{"compound": "zinc-blende InP", "space_group": "F-43m", "system": "N on P's site next to interstitial H, charge 0, C3v symmetry", "method": "RPBE at r2SCAN's lattice", "length of the H–N bond at the defect center in a supercell of 64 lattice sites with single-k-point sampling [Å]": 1.042}
{"compound": "rhombohedral BaTiO3", "space_group": "R3m", "system": "point defect Y(Ba), with the pure elements as reservoirs", "method": "HSE06", "remark": "a hybrid suits this metal reservoir poorly; not checked against measurements", "defect formation energy at mid-gap [eV]": -1.69, "lowest-formation-energy charge state at midgap [e]": 1, "formation energy E_f of the defect with charge +1 for a Fermi level at the top of the valence band [eV]": -3.77}
{"compound": "gas-phase reaction ReMe(CO)5 → ReMe(CO)4 + CO", "method": "a collision-limit estimate on ωB97M-V//PBE0-D3(BJ)", "remark": "not checked against measurements", "maximum possible log10 k∞ at 200 °C, k∞ in s⁻¹": 1.5, "maximum possible log10 k∞ at 300 °C, k∞ in s⁻¹": 4.4, "maximum possible log10 k∞ at 400 °C, k∞ in s⁻¹": 6.5}
{"compound": "the gas-phase ligand exchange Hf(N(CH3)2)4 + SiCl4 → Hf(N(CH3)2)3Cl + SiCl3N(CH3)2", "method": "ωB97X-D3(BJ)", "entropy of activation at 298 K and 1 bar (singlet pathway, from separated reactants) [J/(mol K)]": -236.2, "ZPE contribution to ΔH‡ relative to the separated reactants on the singlet surface [kJ mol⁻¹]": 15.9}